DFT results

crystal, space group, method, result
Cs2InTiBr6, C2/m, r²SCAN+U+rVV10, hole mass (normal to the ab plane) 0.97 m_e; hole mass (along a) 2.4 m_e; hole mass (along b) 2.7 m_e
Ni1 Ti4 Zn1, P4/mmm, r²SCAN, nearest neighbours (Ti–Ni) 2.61 Å; nearest neighbours (Ti–Zn) 2.75 Å